Simulation summary

| compound | case | method | remark | areal number density of film Sc to electrode Mo contacts [per nm²] | shortest distance from a film scandium atom to an electrode molybdenum atom [angstrom] | average Sc(film)–Mo(electrode) bond length [angstrom] |
|---|---|---|---|---|---|---|
| short-circuited metal-insulator-metal stack (metal: Mo(110), insulator: wurtzite Al0.67Sc0.33N(0001)) | 8 cation planes thick, ordered alloy with zigzag chains of the rarer cation, at +2% biaxial strain, bcc Mo strained to fit the film, abrupt single-domain model, at the interface that the polarization points away from | r2SCAN+rVV10 | not checked against measurements; the electrode is strained by up to 5.7% | 13.9 | 2.69 | 3.22 |